Calculated properties

[SOGGA] Cu2AuAl (P4/mmm, No. 123): DOS near EF (about ±0.2 eV) = 0.317 states/eV per atom, Fermi velocity averaged over the Fermi surface = 9.290 10⁵ m/s, C11 = 150.3 GPa, C12 = 158.1 GPa, C13 = 152.8 GPa, C33 = 207.1 GPa
[LDA] In7Te (Fm-3m, No. 225), +1.5% strain along [110], no Poisson relaxation (remark: doubtful: the k-mesh, or the interpolation on it, may be too coarse): DOS near EF (about ±0.2 eV) = 0.384 states/eV per atom
[r²SCAN] Ti5Rh (C2/m, No. 12), applied [001]–[010] shear of +1.12%: DOS near EF (about ±0.2 eV) = 1.331 states/eV per atom, energy difference ΔE with respect to the unstrained lattice = 0.417 meV atom⁻¹, τ = 0.739 GPa
[HSE06] Sr2AuIn (Amm2, No. 38): DOS near EF (about ±0.2 eV) = 0.682 states/eV per atom, Fermi velocity averaged over the Fermi surface = 4.561 10⁵ m/s, arithmetic mean of the Voigt and Reuss shear moduli = 12.69 GPa, modulus of elasticity (Hill average) = 33.30 GPa, VRH Poisson's ratio = 0.312, vL (polycrystal) = 2.768 km s⁻¹
[r²SCAN] hexagonal WC, uniaxial strain ε = -2.4% along [1-100]: DOS near EF (about ±0.2 eV) = 0.122 states/eV per atom, energy difference ΔE with respect to the unstrained lattice = 11.96 meV atom⁻¹, uniaxial stress (tension positive) = -15.84 GPa
[HSE12s] Ag4Cd4Bi (I4/mmm, No. 139): DOS near EF (about ±0.2 eV) = 0.248 states/eV per atom
[SOGGA11] HfWCSi (R3m, No. 160): DOS near EF (about ±0.2 eV) = 0.251 states/eV per atom, Fermi velocity averaged over the Fermi surface = 3.410 10⁵ m/s
[PBEsol+SOC] WTi2Se6 (P-31m): DOS near EF (about ±0.2 eV) = 0.568 states/eV per atom, maximum local spin moment = 0.819 μB, maximum absolute site-resolved orbital moment m_orb = 0.063 μB
[PBEsol] Y4SnSiS2 (I-4m2, No. 119): DOS near EF (about ±0.2 eV) = 0.251 states/eV per atom
[PBEsol+D3(BJ)] In4Bi (P-3m1, No. 164): DOS near EF (about ±0.2 eV) = 0.418 states/eV per atom
[HISS] delafossite PtCoO2, applied [1-100]–[0001] shear of +3.38%: DOS near EF (about ±0.2 eV) = 0.053 states/eV per atom, energy difference ΔE with respect to the unstrained lattice = 3.480 meV atom⁻¹, τ = 3.276 GPa
[LDA+U] Zr4TiSe5 (C2/m, No. 12): DOS near EF (about ±0.2 eV) = 0.527 states/eV per atom
[r²SCAN] TaNbW6 (P4/mmm), +1% biaxial strain in the (001) plane (remark: doubtful: the k-mesh, or the interpolation on it, may be too coarse): DOS near EF (about ±0.2 eV) = 0.356 states/eV per atom
[WC] AuSi4P2 (C2/m, No. 12): DOS near EF (about ±0.2 eV) = 0.284 states/eV per atom
[r²SCAN-L] Ga3Cd2 (R-3m, No. 166) (remark: doubtful): DOS near EF (about ±0.2 eV) = 0.346 states/eV per atom
[r²SCAN] AgPtAu6 (I4/mmm, No. 139), under biaxial strain of +0.75% in the (110) plane (remark: doubtful): DOS near EF (about ±0.2 eV) = 0.288 states/eV per atom, energy difference ΔE with respect to the unstrained lattice = 0.777 meV atom⁻¹